Calculated properties

NaLiGa2Se4 (I-4); PBEsol (remark: without LO-TO splitting); maximum zone-center phonon frequency (no LO-TO splitting) 273 cm⁻¹
Ag2CdSiS3Te (No. 8); HSE06 (remark: without LO-TO splitting); maximum zone-center phonon frequency (no LO-TO splitting) 505 cm⁻¹